Calculated properties

compound & symmetry & case & functional & remark & result \\
\hline
Y2La2ON3 & Pm & - & GGA-PBEsol & - & volumetric mass density 6.765 g cm⁻³; average nearest-neighbour interatomic distance 2.463 Å; unit-cell parameter a 6.109 Å; unit cell dimension b 3.527 Å; cell length c 6.193 Å; ∠(a, c) of the conventional cell 109.1 degrees \\
Pt$_3$Nb & I4/mmm & - & MS-B86bl & doubtful: it includes the strain energy of another functional's geometry & formation enthalpy -0.72 eV per atom \\
VZn$_2$AcN$_4$ & I-42m & +2% uniaxial strain along [001], other dimensions held & r²SCAN & - & static relative permittivity 22.2 \\
AgCu2SbS4 & I-42m & - & GGA-PBEsol & - & formation enthalpy -0.21 eV per atom \\
ditantalum silicide (Ta$_2$Si) & I4/mcm & +1.2% uniaxial strain along [100] & r²SCAN & - & lowest zone-centre optic mode frequency (negative when imaginary) 112.1 cm⁻¹ \\
Al$_4$ZnIr$_5$ & P4/mmm & - & HSE & - & D(E) averaged from about 0.2 eV below to about 0.2 eV above E$_F$ 0.106 states/eV per atom \\
SrCu4Ag & F-43m & - & GGA-PBEsol & without LO-TO splitting & highest Γ-point phonon frequency 241 cm⁻¹ \\
GaAlB2P4 & Amm2 & - & vdW-DF2 & - & conduction-band effective mass 0.26 m0 \\
V3Cr & P4/mmm & - & mBEEF & - & volume per atom 12.5 Å3/atom \\
BeZn2Te3 & Cc & - & SevenNet-0 (machine-learned potential) & - & formation enthalpy -0.44 eV per atom \\
Pt$_2$B & Pnnm & - & HISS & - & computed band gap 0.00 eV \\
SnScAl$_2$ & P4/mmm & - & GGA-PBEsol & - & ρλ figure of merit for c-axis transport 7.895 10⁻¹⁶ Ω m² \\
TiYGe & P4/nmm & - & HSE & - & formation enthalpy -0.79 eV per atom \\
BaRbSb & P4/nmm & - & GGA-PBEsol & - & formation enthalpy -0.75 eV per atom \\
AgNi & R-3m & - & WC & doubtful & net spin moment 0.26 μ_B/atom \\
Ru$_2$ZrSi$_2$ & I4/mmm & on the lattice of ZrNi2Si2 & r²SCAN & - & average nearest-neighbour interatomic distance 2.379 Å; mean distance between the ruthenium site and the 4 closest atoms 2.279 Å \\